Relaxed structures from a DFT study of Ni at the coincidence interface of Cu(001) with TiN(001)

They can include metastable forms and reference structures, such as a clean host or a free molecule. Learned potentials proposed many of the starting structures, and made any amorphous part.

A slab (Cu104N36NiTi36), relaxed in r2SCAN with the first 31 atoms held:
177
Lattice="-7.5849 5.0566 0 -5.0566 -7.5849 0 0 0 35.75" pbc="T T F"
Ti -5.434 -5.484 12.796
N -3.381 -5.057 12.801
Ti -8.009 -3.838 12.8
Ti -3.754 -2.96 12.795
Ti -10.541 -2.147 12.797
Ti -6.322 -1.265 12.835
Ti -2.104 -0.383 12.797
N -0.001 -0.001 12.756
Ti -8.89 0.43 12.795
Ti -4.635 1.309 12.8
N -2.529 1.681 12.799
N -9.263 2.527 12.801
Ti -7.211 2.954 12.796
N -5.06 3.374 12.799
N -5.921 -3.395 12.881
N -8.451 -1.667 12.879
N -4.193 -0.863 12.879
N -6.724 0.865 12.881
Cu -6.232 -3.709 14.977
Cu -8.767 -1.352 14.977
Cu -3.877 -1.178 14.977
Cu -6.413 1.179 14.977
Cu -6.346 -6.317 15.24
Cu -1.272 -1.289 15.243
Cu -11.373 -1.241 15.243
Cu -6.299 3.787 15.24
Cu -8.835 -3.83 15.317
Cu -3.756 -3.778 15.316
Cu -8.888 1.248 15.316
Cu -3.809 1.3 15.317
Cu -6.322 -1.265 15.42
N -5.481 -5.481 6.497
N -8.009 -3.793 6.499
N -3.796 -2.952 6.499
N -10.537 -2.108 6.498
N -6.323 -1.266 6.511
N -2.108 -0.424 6.498
N -8.849 0.42 6.499
N -4.637 1.261 6.5
N -7.165 2.949 6.497
Ti -1.691 -2.531 6.649
Ti -10.954 -0.001 6.649
Ti -0.002 -0.002 6.64
Ti -2.531 1.687 6.649
Ti -5.058 3.366 6.649
Ti -5.899 -3.369 6.661
Ti -8.425 -1.69 6.661
Ti -4.22 -0.842 6.661
Ti -6.746 0.837 6.661
N -5.9 -3.37 8.628
N -1.689 -2.529 8.605
N -8.426 -1.688 8.629
N -4.219 -0.843 8.629
N -10.956 -0.002 8.605
N -0.002 -0.001 8.594
N -6.745 0.838 8.628
N -2.53 1.685 8.606
N -5.059 3.368 8.606
Ti -5.478 -5.475 8.655
Ti -8.005 -3.792 8.66
Ti -3.796 -2.948 8.66
Ti -10.532 -2.11 8.656
Ti -6.323 -1.266 8.675
Ti -2.114 -0.422 8.656
Ti -8.85 0.417 8.66
Ti -4.64 1.261 8.66
Ti -7.167 2.944 8.655
Ti -5.904 -3.372 10.73
Ti -1.688 -2.526 10.706
Ti -8.428 -1.686 10.731
Ti -4.217 -0.844 10.731
Ti -10.957 -0.005 10.706
Ti -0.002 -0.001 10.709
Ti -6.742 0.841 10.73
Ti -2.529 1.685 10.707
Ti -5.06 3.369 10.707
N -5.477 -5.478 10.764
N -8.006 -3.792 10.775
N -3.797 -2.949 10.773
N -10.535 -2.111 10.765
N -6.323 -1.265 10.804
N -2.111 -0.42 10.765
N -8.849 0.419 10.773
N -4.639 1.261 10.776
N -7.169 2.947 10.764
Cu -7.554 -5.036 17
Cu -5.082 -5.043 16.962
Cu -7.584 -2.554 16.998
Cu -10.1 -2.507 16.962
Cu -5.033 -2.526 16.999
Cu -2.552 -2.498 17.002
Cu -10.094 -0.032 17.002
Cu -7.613 -0.004 16.998
Cu -5.062 0.024 17.001
Cu -2.546 -0.024 16.963
Cu -0.003 -0.001 16.989
Cu -7.564 2.513 16.961
Cu -5.091 2.505 17.001
Cu -6.326 -6.328 18.771
Cu -8.862 -3.798 18.777
Cu -6.314 -3.79 18.788
Cu -3.792 -3.806 18.777
Cu -11.386 -1.263 18.768
Cu -8.847 -1.277 18.788
Cu -6.324 -1.267 18.782
Cu -3.798 -1.255 18.79
Cu -1.26 -1.27 18.771
Cu -8.855 1.276 18.777
Cu -6.335 1.259 18.79
Cu -3.783 1.268 18.779
Cu -6.321 3.797 18.771
Cu -7.585 -5.055 20.574
Cu -5.061 -5.066 20.568
Cu -10.124 -2.526 20.569
Cu -7.59 -2.536 20.575
Cu -5.053 -2.533 20.572
Cu -2.534 -2.53 20.573
Cu -10.114 -0.005 20.569
Cu -7.597 -0.002 20.572
Cu -5.06 0.004 20.57
Cu -2.522 -0.005 20.57
Cu -0.002 0 20.568
Cu -7.585 2.534 20.573
Cu -5.062 2.527 20.57
Cu -6.326 -1.265 22.346
Cu -6.321 -6.323 22.363
Cu -8.857 -3.792 22.355
Cu -6.32 -3.794 22.36
Cu -3.795 -3.801 22.358
Cu -11.38 -1.265 22.363
Cu -8.854 -1.268 22.364
Cu -3.798 -1.265 22.355
Cu -1.265 -1.267 22.359
Cu -8.855 1.262 22.355
Cu -6.326 1.262 22.355
Cu -3.792 1.261 22.35
Cu -6.324 3.794 22.364
Cu -7.593 -5.054 24.142
Cu -7.583 -2.529 24.148
Cu -5.06 -2.525 24.147
Cu -2.534 -2.532 24.144
Cu -7.587 -0.003 24.148
Cu -5.063 -0.003 24.146
Cu -2.538 -0.003 24.141
Cu -7.592 2.517 24.146
Cu -5.059 2.52 24.142
Cu -5.059 -5.053 24.154
Cu -10.112 -2.53 24.155
Cu -10.113 -0.001 24.157
Cu -0.004 -0.003 24.151
Cu -6.329 -6.318 25.927
Cu -8.857 -3.794 25.944
Cu -6.324 -3.794 25.945
Cu -3.795 -3.796 25.949
Cu -11.38 -1.266 25.938
Cu -3.792 -1.266 25.946
Cu -1.267 -1.266 25.929
Cu -6.326 1.261 25.946
Cu -3.795 1.26 25.942
Cu -6.324 3.785 25.928
Cu -8.85 -1.266 25.951
Cu -6.322 -1.263 25.95
Cu -8.86 1.257 25.958
Ni -0.009 -0.009 27.604
Cu -7.607 -5.057 27.676
Cu -5.103 -5.047 27.697
Cu -10.104 -2.569 27.697
Cu -7.582 -2.531 27.677
Cu -5.057 -2.527 27.677
Cu -2.527 -2.519 27.679
Cu -10.11 0.007 27.72
Cu -7.578 0.011 27.683
Cu -5.043 -0.004 27.679
Cu -2.501 0.002 27.676
Cu -5.069 2.512 27.675
Cu -7.59 2.554 27.677
Cu -11.449 -1.331 29.221

A slab (Cu104N36NiTi36), relaxed in r2SCAN with the first 31 atoms held:
177
Lattice="-7.5849 5.0566 0 -5.0566 -7.5849 0 0 0 35.75" pbc="T T F"
Ti -5.434 -5.484 12.796
N -3.381 -5.057 12.801
Ti -8.009 -3.838 12.8
Ti -3.754 -2.96 12.795
Ti -10.541 -2.147 12.797
Ti -6.322 -1.265 12.835
Ti -2.104 -0.383 12.797
N -0.001 -0.001 12.756
Ti -8.89 0.43 12.795
Ti -4.635 1.309 12.8
N -2.529 1.681 12.799
N -9.263 2.527 12.801
Ti -7.211 2.954 12.796
N -5.06 3.374 12.799
N -5.921 -3.395 12.881
N -8.451 -1.667 12.879
N -4.193 -0.863 12.879
N -6.724 0.865 12.881
Cu -6.232 -3.709 14.977
Cu -8.767 -1.352 14.977
Cu -3.877 -1.178 14.977
Cu -6.413 1.179 14.977
Cu -6.346 -6.317 15.24
Cu -1.272 -1.289 15.243
Cu -11.373 -1.241 15.243
Cu -6.299 3.787 15.24
Cu -8.835 -3.83 15.317
Cu -3.756 -3.778 15.316
Cu -8.888 1.248 15.316
Cu -3.809 1.3 15.317
Cu -6.322 -1.265 15.42
N -5.481 -5.478 6.497
N -8.008 -3.79 6.499
N -3.795 -2.949 6.499
N -10.538 -2.105 6.498
N -6.323 -1.263 6.51
N -2.108 -0.421 6.498
N -8.849 0.422 6.499
N -4.637 1.263 6.5
N -7.164 2.951 6.497
Ti -7.588 -5.895 6.649
Ti -3.369 -5.055 6.648
Ti -1.69 -2.528 6.648
Ti -0.002 0.001 6.641
Ti -5.057 3.368 6.649
Ti -5.899 -3.367 6.661
Ti -8.425 -1.687 6.661
Ti -4.22 -0.84 6.661
Ti -6.746 0.839 6.661
N -7.586 -5.897 8.605
N -3.371 -5.057 8.605
N -5.9 -3.367 8.629
N -1.689 -2.527 8.605
N -8.426 -1.686 8.629
N -4.219 -0.841 8.629
N -0.002 0.001 8.594
N -6.746 0.84 8.628
N -5.059 3.37 8.605
Ti -5.478 -5.472 8.655
Ti -8.005 -3.79 8.66
Ti -3.796 -2.946 8.66
Ti -10.533 -2.108 8.656
Ti -6.322 -1.264 8.675
Ti -2.113 -0.42 8.656
Ti -8.85 0.419 8.66
Ti -4.641 1.263 8.66
Ti -7.167 2.946 8.655
Ti -7.585 -5.898 10.707
Ti -5.904 -3.37 10.73
Ti -1.688 -2.525 10.706
Ti -8.428 -1.685 10.732
Ti -4.218 -0.843 10.731
Ti -10.957 -0.003 10.706
Ti -0.001 0 10.709
Ti -6.741 0.842 10.73
Ti -5.06 3.371 10.707
N -5.476 -5.477 10.764
N -8.006 -3.79 10.775
N -3.796 -2.948 10.774
N -10.535 -2.109 10.765
N -6.323 -1.264 10.804
N -2.111 -0.418 10.765
N -8.848 0.42 10.774
N -4.639 1.262 10.776
N -7.168 2.949 10.764
Cu -7.554 -5.035 17
Cu -5.082 -5.042 16.962
Cu -7.584 -2.554 16.998
Cu -10.1 -2.506 16.962
Cu -5.034 -2.526 16.999
Cu -2.552 -2.497 17.001
Cu -10.093 -0.031 17.002
Cu -7.611 -0.003 16.999
Cu -5.062 0.024 17.001
Cu -2.545 -0.024 16.963
Cu -0.002 -0.001 16.989
Cu -7.564 2.513 16.961
Cu -5.091 2.506 17.002
Cu -6.326 -6.326 18.771
Cu -8.861 -3.796 18.778
Cu -6.313 -3.788 18.789
Cu -3.791 -3.804 18.777
Cu -11.385 -1.261 18.768
Cu -8.846 -1.275 18.788
Cu -6.323 -1.265 18.784
Cu -3.798 -1.254 18.791
Cu -1.26 -1.268 18.772
Cu -8.854 1.277 18.778
Cu -6.334 1.26 18.79
Cu -3.782 1.269 18.779
Cu -6.32 3.798 18.771
Cu -5.057 -7.582 20.568
Cu -7.583 -5.054 20.573
Cu -5.059 -5.064 20.569
Cu -10.123 -2.523 20.568
Cu -7.589 -2.534 20.576
Cu -5.053 -2.531 20.573
Cu -2.534 -2.528 20.573
Cu -10.114 -0.003 20.569
Cu -7.596 0 20.573
Cu -5.058 0.006 20.57
Cu -2.522 -0.002 20.57
Cu -7.584 2.536 20.573
Cu -5.061 2.528 20.571
Cu -6.325 -1.264 22.346
Cu -6.319 -6.32 22.364
Cu -8.857 -3.79 22.354
Cu -6.319 -3.794 22.359
Cu -3.793 -3.801 22.361
Cu -11.381 -1.263 22.366
Cu -8.857 -1.267 22.365
Cu -3.795 -1.264 22.356
Cu -1.262 -1.262 22.357
Cu -8.856 1.266 22.354
Cu -6.325 1.267 22.356
Cu -3.789 1.265 22.352
Cu -6.323 3.799 22.364
Cu -7.59 -5.051 24.146
Cu -7.585 -2.531 24.145
Cu -5.059 -2.529 24.14
Cu -2.529 -2.526 24.146
Cu -7.59 0 24.139
Cu -5.06 0.001 24.134
Cu -2.528 0 24.142
Cu -7.591 2.527 24.147
Cu -5.059 2.529 24.14
Cu -5.06 -5.055 24.161
Cu -10.116 -2.528 24.161
Cu -10.114 0.001 24.16
Cu -0.003 0.001 24.162
Cu -6.328 -6.316 25.949
Cu -3.792 -3.788 25.95
Cu -8.847 -1.268 25.949
Cu -6.323 -1.262 25.925
Cu -3.798 -1.26 25.927
Cu -6.324 1.262 25.926
Cu -3.797 1.265 25.926
Cu -6.326 3.789 25.949
Cu -8.858 -3.791 25.95
Cu -6.318 -3.792 25.95
Cu -11.381 -1.262 25.952
Cu -1.267 -1.259 25.95
Cu -8.852 1.259 25.95
Ni -5.059 0.003 27.59
Cu -7.605 -5.056 27.677
Cu -5.084 -5.014 27.711
Cu -10.093 -2.567 27.711
Cu -7.57 -2.528 27.677
Cu -5.055 -2.485 27.675
Cu -2.531 -2.511 27.677
Cu -10.076 0.024 27.711
Cu -7.548 -0.005 27.676
Cu -2.572 0.004 27.676
Cu -0.043 -0.023 27.709
Cu -7.588 2.512 27.678
Cu -5.065 2.489 27.674
Cu -11.384 -1.264 29.235

A slab (Cu104N36NiTi36), relaxed in r2SCAN with the first 31 atoms held:
177
Lattice="-7.5849 5.0566 0 -5.0566 -7.5849 0 0 0 35.75" pbc="T T F"
Ti -5.434 -5.484 12.796
N -3.381 -5.057 12.801
Ti -8.009 -3.838 12.8
Ti -3.754 -2.96 12.795
Ti -10.541 -2.147 12.797
Ti -6.322 -1.265 12.835
Ti -2.104 -0.383 12.797
N -0.001 -0.001 12.756
Ti -8.89 0.43 12.795
Ti -4.635 1.309 12.8
N -2.529 1.681 12.799
N -9.263 2.527 12.801
Ti -7.211 2.954 12.796
N -5.06 3.374 12.799
N -5.921 -3.395 12.881
N -8.451 -1.667 12.879
N -4.193 -0.863 12.879
N -6.724 0.865 12.881
Cu -6.232 -3.709 14.977
Cu -8.767 -1.352 14.977
Cu -3.877 -1.178 14.977
Cu -6.413 1.179 14.977
Cu -6.346 -6.317 15.24
Cu -1.272 -1.289 15.243
Cu -11.373 -1.241 15.243
Cu -6.299 3.787 15.24
Cu -8.835 -3.83 15.317
Cu -3.756 -3.778 15.316
Cu -8.888 1.248 15.316
Cu -3.809 1.3 15.317
Cu -6.322 -1.265 15.42
N -5.481 -5.481 6.497
N -8.009 -3.793 6.499
N -3.796 -2.952 6.499
N -10.537 -2.108 6.498
N -6.323 -1.266 6.51
N -2.108 -0.424 6.498
N -8.849 0.42 6.499
N -4.637 1.261 6.5
N -7.165 2.949 6.497
Ti -1.691 -2.531 6.649
Ti -10.954 -0.001 6.648
Ti -0.002 -0.002 6.64
Ti -2.531 1.687 6.649
Ti -5.058 3.366 6.649
Ti -5.899 -3.369 6.661
Ti -8.425 -1.69 6.661
Ti -4.221 -0.842 6.661
Ti -6.746 0.837 6.661
N -5.9 -3.37 8.628
N -1.689 -2.529 8.605
N -8.426 -1.688 8.629
N -4.219 -0.843 8.629
N -10.956 -0.002 8.605
N -0.002 -0.001 8.594
N -6.745 0.838 8.628
N -2.53 1.685 8.606
N -5.059 3.368 8.606
Ti -5.478 -5.475 8.655
Ti -8.005 -3.792 8.66
Ti -3.796 -2.948 8.66
Ti -10.532 -2.11 8.656
Ti -6.323 -1.266 8.674
Ti -2.113 -0.422 8.656
Ti -8.849 0.417 8.66
Ti -4.64 1.261 8.66
Ti -7.167 2.944 8.655
Ti -5.904 -3.372 10.73
Ti -1.688 -2.526 10.706
Ti -8.428 -1.686 10.732
Ti -4.217 -0.844 10.731
Ti -10.957 -0.005 10.706
Ti -0.002 -0.001 10.709
Ti -6.742 0.84 10.73
Ti -2.529 1.685 10.707
Ti -5.06 3.369 10.707
N -5.477 -5.478 10.764
N -8.006 -3.792 10.775
N -3.797 -2.949 10.773
N -10.535 -2.111 10.765
N -6.323 -1.265 10.804
N -2.111 -0.42 10.765
N -8.849 0.419 10.773
N -4.639 1.261 10.776
N -7.169 2.947 10.764
Cu -7.554 -5.036 16.999
Cu -5.082 -5.043 16.962
Cu -7.584 -2.554 16.998
Cu -10.1 -2.507 16.962
Cu -5.034 -2.526 16.999
Cu -2.552 -2.498 17.001
Cu -10.094 -0.032 17.002
Cu -7.612 -0.004 16.998
Cu -5.062 0.024 17.001
Cu -2.546 -0.024 16.963
Cu -0.002 -0.001 16.989
Cu -7.564 2.513 16.961
Cu -5.091 2.505 17.001
Cu -6.326 -6.328 18.771
Cu -8.862 -3.798 18.776
Cu -6.313 -3.789 18.788
Cu -3.791 -3.806 18.777
Cu -11.386 -1.263 18.768
Cu -8.847 -1.276 18.788
Cu -6.324 -1.267 18.784
Cu -3.798 -1.256 18.79
Cu -1.261 -1.27 18.771
Cu -8.855 1.276 18.778
Cu -6.335 1.258 18.791
Cu -3.782 1.267 18.779
Cu -6.321 3.797 18.771
Cu -7.584 -5.055 20.572
Cu -5.06 -5.065 20.569
Cu -10.123 -2.526 20.567
Cu -7.59 -2.536 20.575
Cu -5.052 -2.534 20.573
Cu -2.534 -2.53 20.573
Cu -10.114 -0.005 20.569
Cu -7.597 -0.002 20.573
Cu -5.059 0.004 20.571
Cu -2.522 -0.005 20.57
Cu -0.001 0 20.569
Cu -7.585 2.534 20.573
Cu -5.061 2.527 20.569
Cu -6.327 -1.267 22.344
Cu -6.321 -6.322 22.363
Cu -8.857 -3.793 22.356
Cu -6.321 -3.797 22.359
Cu -3.795 -3.803 22.361
Cu -11.381 -1.267 22.363
Cu -8.856 -1.271 22.364
Cu -3.796 -1.264 22.356
Cu -1.262 -1.265 22.359
Cu -8.854 1.263 22.356
Cu -6.324 1.264 22.354
Cu -3.79 1.264 22.35
Cu -6.321 3.795 22.363
Cu -7.593 -5.055 24.149
Cu -7.585 -2.533 24.149
Cu -5.064 -2.528 24.14
Cu -2.531 -2.529 24.139
Cu -7.586 -0.005 24.142
Cu -5.062 -0.001 24.14
Cu -2.532 0.002 24.14
Cu -7.585 2.522 24.143
Cu -5.058 2.522 24.147
Cu -5.062 -5.06 24.157
Cu -10.114 -2.533 24.162
Cu -10.114 -0.007 24.153
Cu -0.002 -0.001 24.157
Cu -6.328 -6.325 25.947
Cu -6.318 -3.8 25.949
Cu -3.795 -3.794 25.933
Cu -11.38 -1.263 25.95
Cu -8.846 -1.267 25.949
Cu -6.318 -1.268 25.942
Cu -3.793 -1.264 25.924
Cu -1.262 -1.264 25.933
Cu -8.858 1.256 25.932
Cu -6.33 1.258 25.942
Cu -3.8 1.259 25.942
Cu -6.327 3.789 25.949
Cu -8.857 -3.792 25.955
Ni -2.53 -2.517 27.587
Cu -7.607 -5.07 27.679
Cu -5.09 -5.028 27.706
Cu -10.083 -2.547 27.707
Cu -7.558 -2.537 27.679
Cu -5.024 -2.518 27.675
Cu -7.58 -0.006 27.677
Cu -5.058 -0.005 27.674
Cu -2.544 -0.027 27.676
Cu -0.031 -0.032 27.707
Cu -10.093 0.056 27.712
Cu -7.621 2.51 27.677
Cu -5.08 2.515 27.677
Cu -11.379 -1.259 29.231

A slab (Cu104N36NiTi36, net moment 0.6 μB), relaxed in r2SCAN with the first 31 atoms held:
177
Lattice="-7.5849 5.0566 0 -5.0566 -7.5849 0 0 0 35.75" pbc="T T F"
Ti -5.434 -5.484 12.796
N -3.381 -5.057 12.801
Ti -8.009 -3.838 12.8
Ti -3.754 -2.96 12.795
Ti -10.541 -2.147 12.797
Ti -6.322 -1.265 12.835
Ti -2.104 -0.383 12.797
N -0.001 -0.001 12.756
Ti -8.89 0.43 12.795
Ti -4.635 1.309 12.8
N -2.529 1.681 12.799
N -9.263 2.527 12.801
Ti -7.211 2.954 12.796
N -5.06 3.374 12.799
N -5.921 -3.395 12.881
N -8.451 -1.667 12.879
N -4.193 -0.863 12.879
N -6.724 0.865 12.881
Cu -6.232 -3.709 14.977
Cu -8.767 -1.352 14.977
Cu -3.877 -1.178 14.977
Cu -6.413 1.179 14.977
Cu -6.346 -6.317 15.24
Cu -1.272 -1.289 15.243
Cu -11.373 -1.241 15.243
Cu -6.299 3.787 15.24
Cu -8.835 -3.83 15.317
Cu -3.756 -3.778 15.316
Cu -8.888 1.248 15.316
Cu -3.809 1.3 15.317
Cu -6.322 -1.265 15.42
Ni -8.291 -4.213 4.878
N -5.469 -5.489 6.51
N -3.788 -2.951 6.5
N -10.55 -2.098 6.51
N -6.317 -1.256 6.52
N -2.111 -0.419 6.495
N -8.853 0.428 6.499
N -4.663 1.222 6.542
N -7.161 2.948 6.495
Ti -5.051 -7.573 6.64
N -7.96 -3.72 6.562
Ti -2.509 1.614 6.574
Ti -5.135 3.357 6.574
Ti -5.857 -3.349 6.652
Ti -1.693 -2.533 6.651
Ti -8.423 -1.642 6.653
Ti -4.231 -0.837 6.667
Ti -10.958 -0.007 6.655
Ti -6.739 0.829 6.667
N -3.374 -5.062 8.608
Ti -8.013 -3.803 8.625
N -5.897 -3.367 8.627
N -1.689 -2.528 8.607
N -8.427 -1.683 8.628
N -4.219 -0.841 8.633
N -0.002 -0.001 8.593
N -6.744 0.838 8.632
N -2.528 1.682 8.585
N -5.063 3.369 8.584
Ti -5.5 -5.469 8.654
Ti -3.793 -2.95 8.664
Ti -10.519 -2.128 8.655
Ti -6.326 -1.271 8.683
Ti -2.116 -0.419 8.664
Ti -8.853 0.419 8.664
Ti -4.624 1.287 8.654
Ti -7.164 2.942 8.663
Ti -5.905 -3.372 10.733
Ti -1.686 -2.521 10.702
Ti -8.428 -1.688 10.734
Ti -4.218 -0.844 10.734
Ti -10.957 -0.005 10.707
Ti -0.001 0.001 10.708
Ti -6.742 0.84 10.733
Ti -2.528 1.683 10.718
Ti -5.062 3.369 10.717
N -5.477 -5.479 10.764
N -8.006 -3.793 10.759
N -3.797 -2.949 10.774
N -10.535 -2.11 10.764
N -6.323 -1.265 10.806
N -2.111 -0.417 10.765
N -8.849 0.418 10.775
N -4.64 1.26 10.774
N -7.166 2.948 10.764
Cu -7.554 -5.036 17.001
Cu -5.081 -5.043 16.962
Cu -7.584 -2.554 16.999
Cu -10.101 -2.506 16.962
Cu -5.033 -2.527 16.998
Cu -2.551 -2.498 17.003
Cu -10.094 -0.032 17.002
Cu -7.612 -0.004 16.998
Cu -5.062 0.024 16.999
Cu -2.545 -0.025 16.962
Cu -0.002 -0.001 16.989
Cu -7.564 2.513 16.962
Cu -5.091 2.506 17.001
Cu -6.326 -6.328 18.771
Cu -8.863 -3.797 18.777
Cu -6.312 -3.789 18.788
Cu -3.792 -3.805 18.778
Cu -11.385 -1.263 18.772
Cu -8.846 -1.276 18.789
Cu -6.323 -1.265 18.782
Cu -3.8 -1.255 18.789
Cu -1.261 -1.268 18.772
Cu -8.854 1.275 18.778
Cu -6.334 1.258 18.789
Cu -3.783 1.266 18.777
Cu -6.32 3.797 18.772
Cu -7.586 -5.055 20.57
Cu -5.062 -5.063 20.571
Cu -10.121 -2.527 20.57
Cu -7.588 -2.536 20.574
Cu -5.053 -2.53 20.574
Cu -2.534 -2.528 20.571
Cu -10.112 -0.003 20.571
Cu -7.593 -0.001 20.574
Cu -5.059 0.005 20.574
Cu -2.525 -0.004 20.57
Cu -0.002 -0.001 20.57
Cu -7.584 2.532 20.571
Cu -5.06 2.524 20.57
Cu -6.324 -6.323 22.36
Cu -8.855 -3.795 22.357
Cu -6.321 -3.794 22.361
Cu -3.794 -3.798 22.357
Cu -11.381 -1.264 22.359
Cu -8.851 -1.268 22.361
Cu -6.323 -1.266 22.352
Cu -3.795 -1.263 22.361
Cu -1.265 -1.266 22.359
Cu -8.852 1.266 22.357
Cu -6.325 1.263 22.361
Cu -3.791 1.264 22.357
Cu -6.322 3.792 22.359
Cu -7.587 -2.53 24.149
Cu -5.059 -2.529 24.149
Cu -2.532 -2.53 24.149
Cu -10.114 -0.001 24.15
Cu -7.588 -0.002 24.149
Cu -5.06 -0.001 24.149
Cu -7.588 -5.057 24.15
Cu -5.059 -5.058 24.151
Cu -10.116 -2.53 24.151
Cu -2.53 -0.002 24.151
Cu -0.002 -0.001 24.151
Cu -7.587 2.527 24.151
Cu -5.059 2.526 24.15
Cu -6.324 -6.322 25.947
Cu -8.853 -3.794 25.947
Cu -6.323 -3.793 25.947
Cu -3.795 -3.794 25.947
Cu -11.38 -1.265 25.947
Cu -8.851 -1.266 25.947
Cu -6.323 -1.266 25.947
Cu -3.796 -1.265 25.947
Cu -1.267 -1.266 25.947
Cu -8.852 1.263 25.947
Cu -6.324 1.262 25.947
Cu -3.794 1.263 25.947
Cu -6.323 3.791 25.947
Cu -7.587 -5.058 27.679
Cu -5.059 -5.058 27.68
Cu -10.116 -2.529 27.68
Cu -7.587 -2.53 27.679
Cu -5.059 -2.53 27.68
Cu -2.531 -2.529 27.679
Cu -10.116 -0.002 27.679
Cu -7.588 -0.001 27.679
Cu -5.059 -0.001 27.679
Cu -2.53 -0.002 27.68
Cu -0.003 -0.001 27.679
Cu -7.587 2.527 27.68
Cu -5.06 2.526 27.679
